When C4Co3FeLu4 (Pmmm) (double counting: fixed, bands: r2scan, kelvin: 600) is calculated with r2SCAN+DMFT at 600 K with a fixed double counting, paramagnetic, the paramagnet's gap by DMFT is 0.0 eV, the paramagnet's largest lasting local moment along one axis by DMFT is 0.95 μB and the largest instantaneous local moment along one axis by DMFT is 1.90 μB.
We ran r2SCAN+DMFT at 600 K with a fixed double counting, paramagnetic on Fe2Ge2Zr (I4/mmm) (double counting: fixed, bands: r2scan, kelvin: 600) and found that its paramagnet's gap by DMFT is 0.0 eV and its paramagnet's largest lasting local moment along one axis by DMFT is 1.54 μB.
When AlCu2Fe6 (R-3) (double counting: fixed, bands: r2scan, kelvin: 600) is calculated with r2SCAN+DMFT at 600 K with a fixed double counting, paramagnetic, the paramagnet's gap by DMFT is 0.0 eV, the paramagnet's largest lasting local moment along one axis by DMFT is 1.75 μB and the largest instantaneous local moment along one axis by DMFT is 2.31 μB.
We ran r2SCAN+DMFT at 600 K with a fixed double counting, paramagnetic on Fe2LiNbP2 (P21/m) (double counting: fixed, bands: r2scan, kelvin: 600) and found that its paramagnet's gap by DMFT is 0.0 eV, its paramagnet's largest lasting local moment along one axis by DMFT is 1.00 μB and its largest instantaneous local moment along one axis by DMFT is 1.93 μB.
We ran r2SCAN+DMFT at 600 K with J = 0.6 eV and a fixed double counting, paramagnetic on B4CrMo (R-3m) (j: 0.6, double counting: fixed, bands: r2scan, kelvin: 600) and found that its paramagnet's gap by DMFT is 0.0 eV, its paramagnet's largest lasting local moment along one axis by DMFT is 0.82 μB and its largest instantaneous local moment along one axis by DMFT is 2.04 μB.
When Zr3Co3GaGe2 (P-62m) (double counting: fixed, bands: pbesol, kelvin: 600) is calculated with PBEsol+DMFT at 600 K with a fixed double counting, paramagnetic, the paramagnet's gap by DMFT is 0.0 eV, the mass enhancement by DMFT is 1.91, the electronic heat capacity coefficient γ by DMFT, per formula unit is 46.7 mJ/(mol K²), the paramagnet's largest lasting local moment along one axis by DMFT is 0.63 μB and the largest instantaneous local moment along one axis by DMFT is 1.54 μB.
When CoIn9Pd5 (P31m) (double counting: fixed, kelvin: 600) is calculated with PBEsol+DMFT at 600 K with a fixed double counting, paramagnetic, the paramagnet's gap by DMFT is 0.0 eV, the mass enhancement by DMFT is 1.20, the electronic heat capacity coefficient γ by DMFT, per formula unit is 12.0 mJ/(mol K²), the paramagnet's largest lasting local moment along one axis by DMFT is 0.30 μB and the largest instantaneous local moment along one axis by DMFT is 1.46 μB.
When Ti5Si2C3 (R-3m) is calculated with PBEsol+DMFT at 600 K with a fixed double counting, paramagnetic, the paramagnet's gap by DMFT is 0.0 eV, the mass enhancement by DMFT is 1.11, the electronic heat capacity coefficient γ by DMFT, per formula unit is 6.7 mJ/(mol K²), the largest instantaneous local moment along one axis by DMFT is 1.56 μB and the paramagnet's largest lasting local moment along one axis by DMFT is 0.08 μB.
When Al5Fe6Nb (P2/m) (double counting: fixed, bands: pbesol, kelvin: 300) is calculated with PBEsol+DMFT at 300 K with a fixed double counting, paramagnetic, the paramagnet's gap by DMFT is 0.0 eV, the mass enhancement by DMFT is 2.33, the electronic heat capacity coefficient γ by DMFT, per formula unit is 78.4 mJ/(mol K²), the paramagnet's largest lasting local moment along one axis by DMFT is 0.61 μB and the largest instantaneous local moment along one axis by DMFT is 1.87 μB.
When GeMnTi (P-62m) (j: 0.7, double counting: fixed, kelvin: 600) is calculated with PBEsol+DMFT at 600 K with J = 0.7 eV and a fixed double counting, paramagnetic, the paramagnet's gap by DMFT is 0.0 eV, the mass enhancement by DMFT is 3.00, the electronic heat capacity coefficient γ by DMFT, per formula unit is 22.2 mJ/(mol K²), the paramagnet's largest lasting local moment along one axis by DMFT is 1.70 μB and the largest instantaneous local moment along one axis by DMFT is 2.56 μB.
We ran r2SCAN+DMFT at 600 K, paramagnetic on AsKMn2Te (I4mm) (double counting: following, kelvin: 600) and found that its paramagnet's gap by DMFT is 2.0 eV, its paramagnet's largest lasting local moment along one axis by DMFT is 4.63 μB and its largest instantaneous local moment along one axis by DMFT is 4.67 μB.
We ran PBEsol+DMFT at 600 K with a fixed double counting, paramagnetic on MnSi4Ti (F222) (double counting: fixed, bands: pbesol, kelvin: 600) and found that its paramagnet's gap by DMFT is 0.0 eV, its mass enhancement by DMFT is 1.67, its electronic heat capacity coefficient γ by DMFT, per formula unit is 23.3 mJ/(mol K²), its lasting local moment by DMFT is 0.70 μB and its instantaneous local moment by DMFT is 2 μB.